A neutral Ti vacancy (next to 6 Ti and 8 W) in TiW in Pmmn (32-atom cell, Ti-rich) was studied in r2SCAN, where its defect formation energy equals 2.33 eV.
Neutral Ge on the N site in Ta3GeN in No. 63 (30-atom supercell, referenced to the pure elements) was studied in r2SCAN+SOC (remark: doubtful: it includes the strain energy of another functional's geometry), where its defect formation energy equals 5.49 eV.
Within r2SCAN, neutral Sn on the Te site (site 6 of 7) in ordered Sn0.5Ge0.5Se0.125Te0.875 in No. 1 (32-atom supercell, referenced to the pure elements) (remark: doubtful) is found to have a defect formation energy of 1.43 eV.
Within MACE-MPA-0 (machine-learned potential), a neutral Se vacancy (site 3 of 5) in ordered NbWS1.5Se2.5 in No. 6 (24-atom supercell, referenced to the pure elements) (remark: doubtful: it includes the strain energy of another functional's geometry) is found to have a defect formation energy of 2.62 eV.
A neutral Pt-on-Hf antisite in HfZrPtSe6 in P3m1 (36-atom cell, from the pure elements) was studied in HSE06 (remark: doubtful: it includes the strain energy of another functional's geometry), where its defect formation energy equals 3.88 eV.
Within AM05, a neutral Ta vacancy (site 1 of 3) in Ta3MoC2 in No. 156 (24-atom supercell, referenced to the pure elements) (remark: doubtful: it includes the strain energy of another functional's geometry) is found to have a defect formation energy of 5.39 eV.
Within r2SCAN+D3(BJ), a neutral Ag vacancy (13-fold site) in Ca2ScAg3 in No. 123 (24-atom supercell, referenced to the pure elements) is found to have a defect formation energy of 1.39 eV.
Within HSE06, a neutral Ta vacancy (6-fold site) in Ba2Ta5O9 in No. 123 (32-atom supercell, referenced to the pure elements) (remark: doubtful: it includes the strain energy of another functional's geometry) is found to have a defect formation energy of 4.72 eV.
Neutral Ga on the Sb site (site 2 of 2) in Ga3PSb2 in No. 146 (24-atom supercell, referenced to the pure elements) was studied in r2SCAN, where its defect formation energy equals 1.44 eV.
Within r2SCAN+SOC, a neutral native F interstitial in RaWF6 in No. 166 (24-atom supercell, referenced to the pure elements) is found to have a defect formation energy of -3.82 eV.
Within r2SCAN, a neutral Se vacancy (site 1 of 2) in ordered PbS0.4Se0.6 in No. 71 (30-atom supercell, referenced to the pure elements) is found to have a defect formation energy of 2.52 eV.
Within MACE-MPA-0 (machine-learned potential), a neutral Ba vacancy in Ba2SrB2O6 in No. 12 (33-atom supercell, referenced to the pure elements) is found to have a defect formation energy of 6.30 eV.
Within rev-vdW-DF2, a neutral Ca vacancy in CaAu2Si2 in No. 139 (25-atom supercell, referenced to the pure elements) (remark: doubtful: it includes the strain energy of another functional's geometry) is found to have a defect formation energy of 3.61 eV.
Within SevenNet-l3i5+D3(BJ) (machine-learned potential), a neutral Si vacancy (next to 1 C) in ordered Si3.5Ge1.5C2 in No. 146 (42-atom supercell, referenced to the pure elements) is found to have a defect formation energy of 0.68 eV.
A neutral Co vacancy (site 2 of 3) in Fe11Co5 in No. 123 (Fe-rich limit, 32-atom supercell) was studied in PBEsol, where its defect formation energy equals 1.98 eV.
Within r2SCAN, a neutral F vacancy (site 1 of 2) in LiH2AsOF6 in No. 74 (44-atom supercell, referenced to the pure elements) is found to have a defect formation energy of 4.20 eV.
Neutral Sb on the Ga site in GaAl2P2Sb in No. 44 (30-atom supercell, referenced to the pure elements) was studied in r2SCAN+D3(BJ) (remark: doubtful: it includes the strain energy of another functional's geometry), where its defect formation energy equals 2.18 eV.
A neutral Ni vacancy (next to 2 Fe, 8 Ni and 2 Pt) in FePt3Ni12 in No. 139 (32-atom supercell, referenced to the pure elements) was studied in PBEsol, where its defect formation energy equals 1.67 eV.
A neutral P vacancy in ordered InP0.5As0.5 in No. 29 (32-atom supercell, referenced to the pure elements) was studied in SevenNet-l3i5 (machine-learned potential), where its defect formation energy equals 1.28 eV.
Within LDA, a neutral Mg vacancy in ordered Mg0.5Hg0.5S in No. 166 (28-atom supercell, referenced to the pure elements) (remark: doubtful: it includes the strain energy of another functional's geometry) is found to have a defect formation energy of 5.93 eV.
Within rev-vdW-DF2, a neutral Ag vacancy in Ag2CdSnS2Se2 in No. 5 (32-atom supercell, referenced to the pure elements) (remark: doubtful: it includes the strain energy of another functional's geometry) is found to have a defect formation energy of 0.58 eV.
A neutral Si vacancy in Ge2Si in No. 141 (Ge-rich limit, 30-atom supercell) was studied in r2SCAN, where its defect formation energy equals 3.23 eV.
Within r2SCAN, a neutral As vacancy (site 4 of 4) in InGa4NAs4 in No. 160 (40-atom supercell, referenced to the pure elements) is found to have a defect formation energy of 3.25 eV.
A neutral Hf vacancy (site 3 of 3) in ScHf5N5 in No. 2 (33-atom supercell, referenced to the pure elements) was studied in r2SCAN, where its defect formation energy equals 2.98 eV.